Calculated properties

crystal, method, remark, result
"tetragonal TiAl(101) contact on orthorhombic ThS2(001), lattice match 2", r²SCAN+rVV10 with HSE06 band edges, this method failed a lab check: a barrier's change between two metals on one substrate, n-type Schottky barrier height -0.144 eV; p-type Schottky barrier height 1.79 eV
"tetragonal Hf5Te4(100) contact on orthorhombic ZrO2(110), lattice match 2", r²SCAN+rVV10 with HSE06 band edges, this method failed a lab check: a barrier's change between two metals on one substrate, n-type Schottky barrier height 1.29 eV; p-type Schottky barrier height 4.21 eV
Ccce AuSn4(010) on P63mc CdS(10-10), r²SCAN+rVV10 with HSE06 band edges, this method failed a lab check: a barrier's change between two metals on one substrate, n-type Schottky barrier height 0.183 eV; p-type Schottky barrier height 2.01 eV
Ag(111)/1L-HfSe2 contact, r²SCAN+rVV10 with HSE06 band edges, "this method failed a lab check: a barrier's change between two contacts, against spectra", n-type Schottky barrier height 0.171 eV; p-type Schottky barrier height 0.965 eV
cubic Th(111) contact on tetragonal MgGeAs2(100), r²SCAN+rVV10 with HSE06 band edges, this method failed a lab check: a barrier's change between two metals on one substrate, n-type Schottky barrier height 0.615 eV; p-type Schottky barrier height 0.898 eV
Pm-3m FeNi3(110) on Pm-3m RbMnF3(110), r²SCAN+rVV10 with HSE06 band edges, this method failed a lab check: a barrier's change between two metals on one substrate, n-type Schottky barrier height 3.52 eV; p-type Schottky barrier height 1.97 eV
cubic LiZn(111) contact on monoclinic AlGa3N4(010) [wurtzite (11-20)], r²SCAN+rVV10 with HSE06 band edges, this method failed a lab check: a barrier's change between two metals on one substrate, n-type Schottky barrier height 1.64 eV; p-type Schottky barrier height 2.10 eV
Fm-3m YH2(111) on Pnma SnS(100), r²SCAN+rVV10 with HSE06 band edges, this method failed a lab check: a barrier's change between two metals on one substrate, n-type Schottky barrier height -0.0621 eV; p-type Schottky barrier height 1.29 eV
orthorhombic ZrTe5(010) contact on orthorhombic Ag3PSe4(010), r²SCAN+rVV10 with HSE06 band edges, this method failed a lab check: a barrier's change between two metals on one substrate, n-type Schottky barrier height 0.225 eV; p-type Schottky barrier height 1.10 eV
rhombohedral Zr3O(0001) contact on trigonal MgCl2(0001), r²SCAN+rVV10 with HSE06 band edges, this method failed a lab check: a barrier's change between two metals on one substrate, n-type Schottky barrier height 1.68 eV; p-type Schottky barrier height 5.33 eV
"Pm-3m ErMg(110) on I-42m Cu2ZnGeS4(103), fit 3", r²SCAN+rVV10 with HSE06 band edges, this method failed a lab check: a barrier's change between two metals on one substrate; 4f levels left out, n-type Schottky barrier height 0.741 eV; p-type Schottky barrier height 0.920 eV
cubic CoSi2(111) contact on orthorhombic TlAgTe(001), r²SCAN+rVV10 with HSE06 band edges, this method failed a lab check: a barrier's change between two metals on one substrate, n-type Schottky barrier height 0.429 eV; p-type Schottky barrier height 0.450 eV
K(110)/fluorite-structured CaF2(111), r²SCAN+rVV10 with HSE06 band edges, -, n-type Schottky barrier height 1.67 eV
monoclinic Nb6C5(110) contact on orthorhombic Ag3PSe4(010), r²SCAN+rVV10 with HSE06 band edges, this method failed a lab check: a barrier's change between two metals on one substrate, n-type Schottky barrier height 0.266 eV; p-type Schottky barrier height 1.06 eV
cubic V3Si(100) contact on orthorhombic SrSi6N8(100), r²SCAN+rVV10 with HSE06 band edges, this method failed a lab check: a barrier's change between two metals on one substrate, n-type Schottky barrier height 1.85 eV; p-type Schottky barrier height 2.59 eV
cubic HoTe(100) contact on orthorhombic AlGaN2(010) [wurtzite (10-10)], r²SCAN+rVV10 with HSE06 band edges, this method failed a lab check: a barrier's change between two metals on one substrate; 4f levels left out, n-type Schottky barrier height 1.98 eV; p-type Schottky barrier height 2.41 eV
SiGe(110)/HfSi interface, r²SCAN with HSE06 band edges, -, n-type Schottky barrier height 0.625 eV; p-type Schottky barrier height 0.410 eV
hexagonal MnAs(10-11) contact on GaSe(0001) (P-6m2), r²SCAN+rVV10 with HSE06 band edges, this method failed a lab check: a barrier's change between two metals on one substrate, n-type Schottky barrier height 1.23 eV; p-type Schottky barrier height 0.546 eV
"hexagonal Be(10-11) contact on tetragonal InGaP2(100) [zincblende (110)], lattice match 3", r²SCAN+rVV10 with HSE06 band edges, this method failed a lab check: a barrier's change between two metals on one substrate, n-type Schottky barrier height 0.507 eV; p-type Schottky barrier height 1.27 eV
P63/mmc Hf(10-10) on Pmn21 Cu3AsS4(110), r²SCAN+rVV10 with HSE06 band edges, this method failed a lab check: a barrier's change between two metals on one substrate, n-type Schottky barrier height 0.254 eV; p-type Schottky barrier height 0.716 eV
Cu(001) on Ca-ended CaSnO3(010) (orthorhombic perovskite structure), r²SCAN+rVV10 with HSE06 band edges, -, n-type Schottky barrier height 0.534 eV
"hexagonal TaS2(0001) contact on orthorhombic BaPdS2(110), lattice match 2", r²SCAN+rVV10 with HSE06 band edges, this method failed a lab check: a barrier's change between two metals on one substrate, n-type Schottky barrier height 0.668 eV; p-type Schottky barrier height 0.534 eV
rhombohedral Bi4Se3(0001) contact on monoclinic HfZrO4(001) [ferroelectric hafnia (100)], r²SCAN+rVV10 with HSE06 band edges, this method failed a lab check: a barrier's change between two metals on one substrate, n-type Schottky barrier height 1.60 eV; p-type Schottky barrier height 4.12 eV
cubic Pd(100) contact on monoclinic Lu2SiO5(11-1), r²SCAN+rVV10 with HSE06 band edges, this method failed a lab check: a barrier's change between two metals on one substrate, n-type Schottky barrier height 3.33 eV; p-type Schottky barrier height 3.19 eV